Simulation summary

We ran r2SCAN on an H atom (of a hydroxyl; nearest O at 0.972 and 2.37 Å; its O has In at 2.13 Å (which has 6 O), In at 2.13 Å (5 O)) at interstitial H (charge +1; as a hydroxyl; nearest metals In at 2.6 Å, In at 2.7 Å, Zn at 2.8 Å, Zn at 3.0 Å and In at 3.1 Å) in amorphous InGaZnO4 of low density (5.53 g/cm³) (remark: such values missed their lab check, which had only other elements; a learned potential made the glass) and found that its quadrupole coupling C_Q of ²H is 0.281 MHz and its field-gradient asymmetry η is 0.06.